[rev-vdW-DF2] Al(CH3)3Br(a) + MoO2Br(a) → Al(CH3)2Br(a) + MoO2(CH3)Br(a) on a Mo(111) surface (remark: this method missed its lab check; close to its periodic image, so may depend on the cell's size; only an estimate, as no saddle converged; further bonds break past the saddle): E_a relative to separately adsorbed reactants = 0.10 eV